{"formula": "tetragonal Tc2Al", "sg": "No. 139", "case": "neutral Al vacancy, 27 atoms/cell", "xc": "DFT (PBEsol)", "mean outward shift of the defect site's first shell of neighbours [Å]": -0.012, "largest shift of a host atom [Å]": 0.058}